Computed values

Crystal; Space group; Method; Remark; Electronic density of states near the Fermi level (within about 0.2 eV) [states/eV per atom]
AgPbSBr; P4/nmm; mBEEF; -; 0.137
Mg6NiGa2; P-62m; DFT (r2SCAN); doubtful; 0.351